First-principles data

a free-standing (111) film of 5 cation layers cut from polar orthorhombic (Pca21) ZrO2, polar axis c, with 1 × (F⁻ added on the positive face and H⁺ added on the negative face) per 46 Å² cell by LDA on r2SCAN+rVV10 geometries (remark: not checked against measurements; sensitive to the arrangement of H) → vacuum level (VL) offset of the +P face with respect to the −P face 1.10 eV
slab model of the orthorhombic Pca21 HfO₂ (001) surface (free-standing, 6 cation layers), polar axis c, each side gains 3 H₂O for every 26 Å² cell, face names follow the film's polarization when cut by r2SCAN+rVV10 (remark: not checked against measurements; the film left that phase as it relaxed, and what it became depends on the search; some molecules are loosely bound and turn easily; sensitive to the arrangement of H) → vacuum level (VL) offset of the +P face with respect to the −P face -1.28 eV